Crystal & Space group & Case & Functional & Remark & Result & experiment \\
\hline
rock-salt CoO & - & +1.6% biaxial strain parallel to (110), zero out-of-plane strain & rigid-ion Morse (force field) & not the ground state & strain energy per atom 5.578 meV atom⁻¹; ⟨σ$_{∥}$⟩ (tension positive) 5.627 GPa & - \\
MgCu$_{4}$P$_{2}$ & R$\bar{3}$m & under uniaxial strain of -2% in the [11$\bar{2}$0] direction & SevenNet-0 (machine-learned potential) & - & volume 13.8 Å3/atom & - \\
TiW$_{2}$TaC$_{4}$ & P2/m & - & DFT-r2SCAN & - & volume 10.5 Å3/atom & - \\
BaSiO3 & P212121 & -2.4% biaxial strain in the (100) plane & M05 & - & calculated minimum direct band gap 7.897 eV & - \\
wurtzite BeO & P63mc & +5.4% shear strain between [11-20] and [1-100] & DFT-HSE06 & - & calculated E$_{g}$ 9.48 eV & unstrained BeO (P63mc): band gap = 10.6 eV \\
FeNi$_{9}$Cu$_{2}$ & P4/mmm & under uniaxial strain of +2.4% in the [001] direction & DFT-r2SCAN & - & magnetic moment 0.72 Bohr magnetons per atom & - \\
Heusler NbCo$_{2}$Al & Fm$\bar{3}$m & under uniaxial strain of -0.5% in the [001] direction & vdW-DF2 & - & magnetic moment 0.50 Bohr magnetons per atom & unstrained NbCo2Al (Fm-3m): saturation moment per atom = 0.338 μB (at 4.2 or 5 K) \\
Pb$_{3}$Cd$_{3}$SeTe$_{5}$ & Cm & - & DFT-PBEsol & - & unit-cell parameter a 18.69 Å; cell length b 4.447 Å; length of lattice vector c 8.911 Å; density ρ 7.738 g/cm^3; nearest-neighbor distance averaged over all atoms 2.912 Å; cell angle beta (conventional cell) 103.8 deg & - \\
La$_{3}$S$_{4}$ & R$\bar{3}$m & - & rVV10 & - & calculated E$_{g}$ 0.00 eV & - \\
Cd3MgS2Se2 & Cmmm & - & DFT-HSE06 & - & calculated minimum direct band gap 0.595 eV & - \\
SnPbCd$_{2}$Br$_{4}$I$_{4}$ & P$\bar{1}$ & ε$_{biax}$ = +2.25% in the (100) plane & DFT (LDA) & doubtful & m$_{h}$* (harmonic average over directions) 1.325 m₀ & - \\
ZrNbCr$_{2}$Ge$_{2}$ & P4mm & - & PET-OMat-S (machine-learned potential) & - & lowest zone-center optical phonon frequency (negative if imaginary) -119.0 cm-1 & - \\